Calculations on Mo2Pb3Sb [Fmm2, no. 42] with r²SCAN yield a density of 11.64 g/cm³, a mean distance to the nearest neighbour of 2.900 Å, a lattice constant a of 5.572 Å, a lattice constant b of 9.639 Å, a lattice constant c of 9.939 Å and a mean distance from the Pb site to its 15 nearest neighbours of 3.366 Å.
Calculations on YNi2Ga2C [P4/mmm, no. 123] with HISS yield a density of states within about 0.2 eV of the Fermi level of 0.289 states/eV per atom, a shear modulus (Hill average) of 84.81 GPa, a Young's modulus (Hill average) of 215.2 GPa, an elastic constant C11 of 270.4 GPa, an elastic constant C12 of 105.8 GPa and an elastic constant C13 of 100.4 GPa.
With GGA-PBEsol, we obtain for HfRuIrAl [F-43m, no. 216] (uniaxial strain ε = +1% along [111]) (remark: without LO-TO splitting) a top optical phonon of 285 cm⁻¹.
Calculations on Ru7Rh [P-6m2] with HSEsol+SOC yield a density of states within about 0.2 eV of the Fermi level of 0.636 states/eV per atom.